Simulation summary

With r²SCAN+rVV10, we obtain for a vacuum-separated ZrO$_{2}$ (001) slab containing 8 cation planes and constructed from the non-centrosymmetric orthorhombic structure (space group Pca2_1) (polar axis c, in-plane lattice relaxed, with areas as cut, bare, faces named by its polarization as cut) (remark: this method missed its lab check; the film left that phase as it relaxed, and what it became depends on the search) a Δd_7,8/d$_{bulk}$ (cation layers counted from the positive-polarization face) of 3.4 %.
Calculations on a vacuum-separated HfO$_{2}$ (111) slab containing 8 cation planes and constructed from the non-centrosymmetric orthorhombic structure (space group Pca2_1) (polar axis c, with 4 × (O replaced by 2 F) on each face per 45 Å² cell) with r²SCAN+rVV10 (remark: not checked against measurements) yield a Δd_7,8/d$_{bulk}$ (cation layers counted from the positive-polarization face) of 14.6 %.
Calculations on a free-standing (101) film of 8 cation layers cut from polar orthorhombic (Pca21) Hf0.5Zr0.5O2 (polar axis c, Hf and Zr in alternate planes, at +3% biaxial strain, bare) with r²SCAN+rVV10 (remark: this method missed its lab check; it may have no barrier to the lower form; only metastable) yield a Δd_7,8/d$_{bulk}$ (cation layers counted from the positive-polarization face) of -9.2 %.
With r²SCAN+rVV10, we obtain for a (100)-cut slab of B1-MgO (Fm-3m) with 8 cationic layers and vacuum on both sides (2×2 cell, with 2 HCl taken up on each face per 35 Å² cell) (remark: not checked against measurements; sensitive to the arrangement of H) a cation interlayer relaxation Δd_7,8 vs. bulk (counted from the higher-E$_{vac}$ surface) of 2.6 %.
Calculations on an isolated slab of 16 cation layers cleaved from bulk rutile GeO$_{2}$ (P42/mnm) along the (001) plane (bare) with r²SCAN+rVV10 (remark: this method missed its lab check) yield a bulk-referenced out-of-plane strain between cation planes 7 and 8 (labeled from the surface, two-face average) of -1.1 % and a bulk-referenced out-of-plane strain between cation planes 8 and 9 (labeled from the surface, two-face average) of 0.9 %.
With r²SCAN+rVV10, we obtain for an isolated ZnO(0001) slab of 10 cation planes built from the P6_3mc wurtzite phase (bare) (remark: this method missed its lab check; the relaxation didn't fully converge) a Δd_7,8/d$_{bulk}$ (cation layers counted from the positive-polarization face) of -1.2 %, a Δd_8,9/d$_{bulk}$ (cation layers counted from the positive-polarization face) of -1.0 % and a Δd_9,10/d$_{bulk}$ (cation layers counted from the positive-polarization face) of -0.5 %.
With r²SCAN+rVV10, we obtain for an isolated slab of 10 cation layers cleaved from bulk rutile TiO$_{2}$ (P42/mnm) along the (001) plane (at +2% biaxial strain, bare) (remark: this method missed its lab check) a cation interlayer relaxation Δd_7,8 vs. bulk (counted from the higher-E$_{vac}$ surface) of -29.2 %, a cation interlayer relaxation Δd_8,9 vs. bulk (counted from the higher-E$_{vac}$ surface) of 39.9 % and a cation interlayer relaxation Δd_9,10 vs. bulk (counted from the higher-E$_{vac}$ surface) of -44.8 %.